First-principles data

Q: What does HSE give for substitutional Cl on the P site (Cl_P) in Cr₆AlP (Pm3̄) (1 in 4)?
A: The DOS within ~0.4 eV of E_F is 0.494 states/eV per atom.

Q: What does HSE give for MoRh4Pt4 (I4/mmm)?
A: The DOS within ~0.4 eV of E_F is 0.727 states/eV per atom.

Task: estimate the GGA-PBEsol result for Hf₃Fe₂Cu (P4/mmm).
Answer: DOS within ~0.4 eV of E_F 0.706 states/eV per atom

Q: What does HSEsol give for Ni₇B₃ (P6₃mc)?
A: The DOS within ~0.4 eV of E_F is 0.329 states/eV per atom.